Calculated properties

When Cs4Cu2PSb [Amm2] is calculated with DFT-PBEsol, the speed of sound (shear waves, polycrystal) is 1.179 km/s and the Debye temperature from elastic wave velocities is 120.6 K.
We ran DFT-PBEsol on FeO [I4/mmm] (remark: not the ground state) and found that its speed of sound (shear waves, polycrystal) is 2.497 km/s and its Debye temperature from elastic wave velocities is 394.8 K. When FeO (cubic, Fm-3m) is measured, the Debye temperature is 494 K (298 K, from elastic constants, Fe1-xO, velocity of sound). When FeO (rock salt, Fm-3m) is measured, the transverse speed of sound is 3.06 km/s (polycrystal).
When TaAg4 [C2/m] is calculated with DFT-PBEsol, the speed of sound (shear waves, polycrystal) is 1.809 km/s and the Debye temperature from elastic wave velocities is 238.0 K.
When Y2Mn3CoSi4 [P-4m2] is calculated with DFT-PBEsol, the speed of sound (shear waves, polycrystal) is 3.623 km/s and the Debye temperature from elastic wave velocities is 488.5 K.
When CdPd5Zn2 [P4/mmm] is calculated with MACE-MPA-0 (machine-learned potential), the speed of sound (shear waves, polycrystal) is 2.057 km/s and the Debye temperature from elastic wave velocities is 275.4 K.
When ordered Hf0.5Zr0.5TiAs [Cmmm] is calculated with MACE-MPA-0 (machine-learned potential), the speed of sound (shear waves, polycrystal) is 3.108 km/s and the Debye temperature from elastic wave velocities is 398.8 K.
We ran DFT-PBEsol on SrPdAl2 [P21/m] (remark: doubtful: it relaxed to a cell whose proportions differ from the given one's by over 8%) and found that its speed of sound (shear waves, polycrystal) is 2.688 km/s and its Debye temperature from elastic wave velocities is 318.2 K.
When Cd2Zn2SeTe3 [Pmm2] is calculated with Stillinger-Weber (force field), the speed of sound (shear waves, polycrystal) is 1.983 km/s and the Debye temperature from elastic wave velocities is 213.8 K.
We ran hybrid DFT (HSE06) on Pd2CoIn [P4/mmm] and found that its speed of sound (shear waves, polycrystal) is 2.343 km/s and its Debye temperature from elastic wave velocities is 312.2 K.
When Si4CSn2Ge [P1] is calculated with PET-OMAD-S (machine-learned potential) (remark: doubtful: it relaxed to a cell whose proportions differ from the given one's by over 8%), the speed of sound (shear waves, polycrystal) is 2.140 km/s and the Debye temperature from elastic wave velocities is 265.9 K.
We ran hybrid DFT (HSE06) on Mn2Ir3Ge [P-3m1] (at 6 GPa) and found that its speed of sound (shear waves, polycrystal) is 2.613 km/s and its Debye temperature from elastic wave velocities is 363.8 K.
We ran DFT (r2SCAN) on W2CoPt9 [P4/mmm] and found that its speed of sound (shear waves, polycrystal) is 2.305 km/s and its Debye temperature from elastic wave velocities is 311.5 K.
We ran DFT-PBEsol on KSnH [P21/m] and found that its speed of sound (shear waves, polycrystal) is 1.724 km/s and its Debye temperature from elastic wave velocities is 190.9 K.
We ran PET-OMAD-S (machine-learned potential) on MgTaRuCu [P4222] and found that its speed of sound (shear waves, polycrystal) is 2.192 km/s and its Debye temperature from elastic wave velocities is 297.6 K.
We ran DFT-PBEsol on GaTaO4 [Cmmm] and found that its speed of sound (shear waves, polycrystal) is 3.565 km/s and its Debye temperature from elastic wave velocities is 533.9 K.
We ran hybrid DFT (HSE06) on CaZn2O3 [Immm] (on the lattice of SrZn2O3) and found that its speed of sound (shear waves, polycrystal) is 2.791 km/s and its Debye temperature from elastic wave velocities is 403.1 K.
When Au2Mo2O7 [P-1] is calculated with DFT-PBEsol, the speed of sound (shear waves, polycrystal) is 1.324 km/s and the Debye temperature from elastic wave velocities is 178.8 K.
We ran DFT (r2SCAN) on Y2Si2S7 [C2/m] and found that its speed of sound (shear waves, polycrystal) is 2.993 km/s and its Debye temperature from elastic wave velocities is 343.4 K.
When KInAs [C2/m] (on the lattice of RbInAs) is calculated with DFT (r2SCAN), the speed of sound (shear waves, polycrystal) is 1.758 km/s and the Debye temperature from elastic wave velocities is 180.0 K.
When ZrPdSi [P63mc] is calculated with DFT-PBEsol, the speed of sound (shear waves, polycrystal) is 3.161 km/s and the Debye temperature from elastic wave velocities is 411.4 K.
We ran DFT-PBEsol on TaIr [Cmcm] and found that its speed of sound (shear waves, polycrystal) is 2.233 km/s and its Debye temperature from elastic wave velocities is 295.7 K.
When Ga4AlN2As3 [Imm2] is calculated with DFT-PBEsol, the speed of sound (shear waves, polycrystal) is 3.159 km/s and the Debye temperature from elastic wave velocities is 405.3 K.
When ordered Cd2Se0.5S0.5Po [Aem2] is calculated with DFT-PBEsol, the speed of sound (shear waves, polycrystal) is 1.423 km/s and the Debye temperature from elastic wave velocities is 151.4 K.
When PbCd2SnSe4 [Fmmm] is calculated with PET-OMAD-S (machine-learned potential), the speed of sound (shear waves, polycrystal) is 1.769 km/s and the Debye temperature from elastic wave velocities is 202.6 K.
When V2Fe2PtNi3 [I4mm] is calculated with DFT-PBEsol, the speed of sound (shear waves, polycrystal) is 3.173 km/s and the Debye temperature from elastic wave velocities is 464.6 K.
When ZnSiPSb [Cc] is calculated with DFT-PBEsol, the speed of sound (shear waves, polycrystal) is 3.029 km/s and the Debye temperature from elastic wave velocities is 354.9 K.
When CsAlTe2 [C2/c] is calculated with DFT-PBEsol, the speed of sound (shear waves, polycrystal) is 1.169 km/s and the Debye temperature from elastic wave velocities is 114.1 K.
We ran PET-MAD-S 1.6 (machine-learned potential) on Cu2CdGeS4 [P1] and found that its speed of sound (shear waves, polycrystal) is 2.392 km/s and its Debye temperature from elastic wave velocities is 295.3 K.
When Ti2Ru [P-3m1] is calculated with DFT (r2SCAN), the speed of sound (shear waves, polycrystal) is 3.242 km/s and the Debye temperature from elastic wave velocities is 435.8 K.
When CrCoPd6 [P4/mmm] is calculated with DFT-PBEsol (remark: not the ground state), the speed of sound (shear waves, polycrystal) is 2.598 km/s and the Debye temperature from elastic wave velocities is 360.0 K.
We ran DFT (LDA) on Ca2GeS3 [C2/c] and found that its speed of sound (shear waves, polycrystal) is 3.344 km/s and its Debye temperature from elastic wave velocities is 401.4 K.
We ran DFT-PBEsol on Cd3STe2 [Imm2] and found that its speed of sound (shear waves, polycrystal) is 1.632 km/s and its Debye temperature from elastic wave velocities is 174.5 K.